{"compound": "Cu(111) (clean) vs. a-HfO2 (6.7 OH nm⁻²)", "system": "initial uptake of bis(cyclopentadienyl)dimethylhafnium with no inhibitor, precursor pressure of 10 Pa", "method": "transition-state theory on r2SCAN+rVV10 (no better than guessing on published processes)", "remark": "this method missed its lab check on sticking probabilities; first steps on ideal surfaces, not a film's selectivity; one patch of a glass that a learned potential made; the limits are for a further step that takes 1 s or no time; this approach missed its lab check on selectivity; uptake on Cu(111) may be too high", "lower bound on the base-10 logarithm of the uptake rate on Cu(111) relative to HfO2 at 150 °C": -5.5, "lower bound on the base-10 logarithm of the uptake rate on Cu(111) relative to HfO2 at 250 °C": -5.7, "lower bound on the base-10 logarithm of the uptake rate on Cu(111) relative to HfO2 at 350 °C": -4.6, "upper end of the range of log10(rate on Cu(111) / rate on HfO2) for uptake at 150 °C": -0.8, "upper end of the range of log10(rate on Cu(111) / rate on HfO2) for uptake at 250 °C": -0.5, "upper end of the range of log10(rate on Cu(111) / rate on HfO2) for uptake at 350 °C": -0.3}